Computed values

Q: What does transition-state theory on optB88-vdW//r2SCAN+rVV10 give for the reaction O-H* + Ru(dmpd)2 → O-Ru(dmpd)* + Hdmpd (Ru(dmpd)2 = bis(2,4-dimethylpentadienyl)ruthenium) on hydroxylated monoclinic ZrO2(-111), with 4.5 bridging OH per nm² (1.33 nm² cell, gas at 10 Pa) (remark: r2SCAN+rVV10 missed its lab check on sticking probabilities; an upper limit)?
A: The log10 of net reaction events per site per second at 150 °C, disregarding competing reactions is -3.1, the log10 of net reaction events per site per second at 250 °C, disregarding competing reactions is -2.8, the log10 of net reaction events per site per second at 350 °C, disregarding competing reactions is -2.6 and the log10 of net reaction events per site per second at 450 °C, disregarding competing reactions is -2.4.

Q: What does transition-state theory on HSE06-D3(BJ)//r2SCAN+rVV10 give for the reaction Hf(NEtMe)4 → HfC12H32N4(H)* (in which the surface's O-H bond parts, with what it took from the surface in brackets; Hf(NEtMe)4 = tetrakis(ethylmethylamido)hafnium) at a full inhibitor layer of (dimethylamino)trimethylsilane (bound by SiMe3(NMe2) + H* → SiC3H9* + C2H7N; 2.5 per nm²), less one molecule per cell, on amorphous HfO2 film surface with an areal OH density of 6.7/nm² (1.19 nm² supercell, gas pressure 10 Pa) (remark: not checked against measurements; a product has no bond to the surface, and might desorb; crowded by its periodic images; one patch of a glass that a learned potential made; the product can fall back, so it assumes a further step that takes 1 s; with estimated vibrations)?
A: The log10 of net reaction events per site per second at 150 °C, disregarding competing reactions is -6.9, the log10 of net reaction events per site per second at 250 °C, disregarding competing reactions is -9.4 and the log10 of net reaction events per site per second at 350 °C, disregarding competing reactions is -11.1.